Computed values

compound & space group & expt. & method & shear elastic modulus [GPa] & E [GPa] & lateral contraction ratio ν & crystal density [g/cm3] & bulk modulus of elasticity [GPa] & universal elastic anisotropy index \\
\hline
Ag$_{2}$PO$_{4}$ & P$\bar{1}$ & - & r²SCAN & 20.8 & 56.3 & 0.35 & 5.45 & 51.3 & 3.3 \\
MgNiAs & P4/nmm & - & r²SCAN & 48.1 & 124 & 0.29 & 5.68 & 99.2 & 0.13 \\
η-Fe$_{2}$C & - & Fe2C (phase not stated): density = 7.16 g/cm³ (X-ray density) & r²SCAN & 107 & 279 & 0.30 & 7.24 & 238 & 0.17 \\
V2Co9Al & P4/mmm & - & r²SCAN & 81.6 & 215 & 0.32 & 8.29 & 197 & 5.0 \\